Simulation summary

formula & symmetry & system & theory & remark & result & measured \\
\hline
Nb3Fe3C & Fd-3m & - & DFT-r2SCAN & - & density 8.01 g/cc; energy relative to competing phases 3 meV per atom; crystal binding energy relative to isolated atoms 6.11 eV per atom; DOS at E_F 0.50 per eV per atom & - \\
tetragonal MoTiB₂O₈ & I-4m2 & share: 16 & PBE0 with 16% exact exchange & - & PBE0 gap (16% EXX) 2.87 eV & - \\
tetragonal Pt₂BaB₂ & I4/mmm & - & DFT-r2SCAN & - & density 10.27 g/cc; energy relative to competing phases 232 meV per atom; crystal binding energy relative to isolated atoms 5.58 eV per atom; DOS at E_F 0.26 per eV per atom & - \\
half-Heusler FeTaSb & - & - & PBEsol, quasi-harmonic to first order & - & average linear thermal expansion coefficient at 300 K (PBEsol) 6.3 ppm/°C; mean linear CTE (300–1000 K, PBEsol) 6.7 ppm/°C; mode-averaged Grüneisen parameter at 300 K calculated with the PBEsol functional 1.61 & - \\
hexagonal CaBa₂F₆ & P-62m & - & a learned potential, which relaxed it where DFT didn't & - & volume V from ML-potential-only geometry optimization 15.38 Å³/atom; energy of formation from structural optimisation using only a machine-learning force field -4.159 eV per atom; energy above the convex hull after relaxation with a machine-learned potential alone 63 meV per atom & - \\
orthorhombic AsF₃ & Pna2₁ & - & DFT-r2SCAN & without LO-TO splitting & highest-frequency Γ mode without LO–TO splitting 699 cm^-1 & - \\
monoclinic Ga₂GeO₅ & C2/m & - & DFT-r2SCAN & - & static relative permittivity 9.1 & - \\
MgV2CN2 & P-3m1 & - & DFT-r2SCAN & - & net magnetic moment μ 0.00 μ_B/atom & - \\
KTeO2F & Cm & - & DFT-r2SCAN & - & density 3.78 g/cc; energy relative to competing phases 119 meV per atom; crystal binding energy relative to isolated atoms 3.65 eV per atom & - \\
rhombohedral Ca₂N & R-3m & - & r2SCAN+rVV10 & - & density 2.20 g/cc; energy relative to competing phases -78 meV per atom; crystal binding energy relative to isolated atoms 4.01 eV per atom; DOS at E_F 0.27 per eV per atom & - \\
orthorhombic Cs₂PoSeS & Imm2 & - & DFT-PBEsol & - & ε_∞ 6.83; lowest zone-center optical phonon frequency 34 cm^-1; top of the phonon spectrum at Γ with the LO–TO correction applied 242 cm^-1; mean polar phonon frequency 80 cm^-1 & - \\
trigonal Sm₂O₂S & P-3m1 & - & AMSET in r2SCAN with spin-orbit coupling & - & S (AMSET, p = 10¹⁹ cm⁻³, T = 300 K) 307 μV K⁻¹ & - \\
tetragonal CdAu₂Nb₅ & P4/mmm & - & DFT-r2SCAN & - & net magnetic moment μ 0.00 μ_B/atom & - \\
orthorhombic MoRb₂O₂F₄ & Ama2 & - & DFT-HSE06 & - & calculated E_g 5.12 eV & - \\
orthorhombic ordered BaAlGe₀.₅Si₀.₅ & Pmm2 & - & isotropic Eliashberg theory in PBEsol & - & superconducting T_c within the isotropic approximation to Eliashberg theory 6.8 K & - \\
tetragonal Al₂GaZr & I4/mmm & - & DFT-r2SCAN & - & phonon contribution to the resistivity at T = 300 K along the best-conducting axis 9.04 μΩ·cm; electrical resistivity anisotropy ratio (max/min) 2.48; r2SCAN electron-phonon resistivity at 77 K in the Ziman approximation 1.28 μΩ·cm; r2SCAN relative temperature coefficient of the electron-phonon resistivity, d(ln ρ)/dT, at 300 K 0.387 % per K; Drude momentum relaxation time at T = 300 K calculated with r²SCAN 21.2 fs; plasma energy ħω_p (r2SCAN) 4.53 eV & - \\
hexagonal BeNaSb & P6₃/mmc & - & DFT-HSE06 & - & calculated direct gap E_g^dir 2.12 eV; density 3.69 g/cc; energy relative to competing phases -4 meV per atom & density = 3.71 g/cm³ (Ni2In type, directly measured density) \\
hexagonal RhSCl & P6₃mc & - & DFT-r2SCAN & - & enthalpy of formation -0.76 eV per atom & - \\
tetragonal SnZr₂H & I4/mcm & - & DFT-r2SCAN & - & ρ(300 K) 43.0 μΩ·cm & - \\
K2HCl & P4/mmm & temperature: 600, doping: 21 & a constant relaxation time in r2SCAN with spin-orbit coupling & - & S (n-type, 10²¹ cm⁻³, 600 K, constant τ) -88 μV K⁻¹; p-type Seebeck coefficient S (CRTA, p = 10²¹ cm⁻³, T = 600 K) 227 μV K⁻¹ & - \\
tetragonal Nb₅Se₄ & I4/m & - & r2SCAN+rVV10 & - & net magnetic moment μ 0.00 μ_B/atom & - \\
AlB2-type LuB₂ & - & - & isotropic Eliashberg theory in PBEsol & - & superconducting T_c within the isotropic approximation to Eliashberg theory 0.2 K & - \\
PbClF & F-43m & - & DFT-PBEsol & without LO-TO splitting & highest-frequency Γ mode without LO–TO splitting 200 cm^-1 & - \\
orthorhombic AlInS₃ & Cmc2₁ & - & r2SCAN+rVV10 & - & m_e* 0.41 mₑ & - \\
orthorhombic ZnGeAsP & I2₁2₁2₁ & - & DFT-HSE06 & - & net magnetic moment μ 0.00 μ_B/atom & - \\
tetragonal Hg₄CuSe₅ & I-4m2 & - & r2SCAN+rVV10 & - & volume per atom 26.9 Å³/atom & - \\
beta-Hf₂O₉P₂ & - & - & DFT-HSE06 & - & static relative permittivity 9.7 & - \\
monoclinic Na₃BF₆ & P2₁/m & - & DFT-r2SCAN & - & ε_∞ 1.78 & - \\
orthorhombic Sr₃Li₄Sb₄ & Immm & - & r2SCAN+rVV10 & - & calculated E_g 0.00 eV & - \\
TlLuF6 & R-3 & - & DFT-r2SCAN & - & static relative permittivity 7.4 & - \\
orthorhombic Zn₂Au₅Rb₂Cs & Amm2 & - & DFT-r2SCAN & - & volume per atom 27.7 Å³/atom & - \\
rhombohedral Mo₂Ta₂O₁₁ & R-3m & - & r2SCAN+rVV10 & - & net magnetic moment μ 0.00 μ_B/atom & - \\